monoclinic ReNClF5 [P21/m] by r2SCAN+rVV10 => K0 16 GPa
triclinic C5H5F5O2Zn [P-1] by r2SCAN+rVV10 => atomic volume 10.4 Å3/atom
rhombohedral ordered Ba0.75Sr0.25Pd2 [R3m] by DFT (r2SCAN) => K0 83 GPa
monoclinic Bi2In2Sr2P [C2/m] by r2SCAN+rVV10 => closest In–P contact distance 2.58 Å, closest Sr–P contact distance 3.02 Å, closest In–Bi contact distance 3.13 Å
monoclinic ScSbO4 [P21/c] by DFT (r2SCAN) => band gap pressure coefficient 43.5 meV/GPa, calculated V(dE_g/dV) -8.38 eV, calculated logarithmic volume derivative of the minimum direct bandgap -8.38 eV, bulk modulus 193 GPa
trigonal FeLa6Ge2S14 [P3] by DFT (r2SCAN) => elastic stiffness C11 92.9 GPa, elastic stiffness C12 53.6 GPa, elastic stiffness C13 46.4 GPa, elastic stiffness C33 94.3 GPa, elastic stiffness C44 36.9 GPa, elastic stiffness C14 -1.5 GPa
rhombohedral AuAg2Mg4Ba [R-3m] by DFT (r2SCAN) => mean atoms-in-molecules (AIM) charge on Ba 1.13 e, mean atoms-in-molecules (AIM) charge on Mg 1.29 e, mean atoms-in-molecules (AIM) charge on Ag -1.84 e, mean atoms-in-molecules (AIM) charge on Au -2.63 e
triclinic C2H7CeO8S [P-1] by r2SCAN+rVV10 => elastic stiffness C45 0.8 GPa, elastic stiffness C46 4.4 GPa, elastic stiffness C56 -0.9 GPa
monoclinic Ru2FeRbO8 [C2/m] by DFT (r2SCAN) => antiferromagnetic-to-paramagnetic transition temperature 388 K, magnetic ordering temperature in the mean-field approximation 771 K, TCW -346 K, magnon bandwidth 192 meV
orthorhombic SrCuCmSe3 [Cmcm] by hybrid DFT (HSE06) => calculated E_gap 1.94 eV
orthorhombic GaNiTm [Pnma] by DFT (r2SCAN) => number of electrons in occupied 4p states per Ga atom 2.5, occupied Ga 4p band center relative to the Fermi level -2.56 eV
Cs2TlHg2F7 [I4/mmm] by DFT (r2SCAN) => CBM effective mass 0.81 m_e
V4Cr2Zn3C3 [C2/c] by DFT (r2SCAN) => mean atoms-in-molecules (AIM) charge on V 1.22 e, mean atoms-in-molecules (AIM) charge on Cr 0.87 e, mean atoms-in-molecules (AIM) charge on Zn -0.48 e, mean atoms-in-molecules (AIM) charge on C -1.73 e
Cs4Np3Si4O17 [C2/m] by r2SCAN shifted to the HSE06 gap => index of refraction at 589 nm for light polarized 39° from the c-axis 1.78, index of refraction at 15° to the b-axis for a wavelength of 589 nm 1.81, refractive index for 589 nm light polarised at an angle of 26° to the a-axis 1.93
hexagonal Ni6TaZr [P-6m2] by DFT (r2SCAN) => first-neighbor distance r(Ni–Ni) 2.44 Å, closest Ta–Ni contact distance 2.58 Å, closest Zr–Ni contact distance 2.58 Å
Sc2TiP3 [C2/m] by DFT (r2SCAN) => imaginary part of the dielectric constant due to interband transitions at 3 eV 13, imaginary part of the dielectric constant due to interband transitions at 5 eV 9.1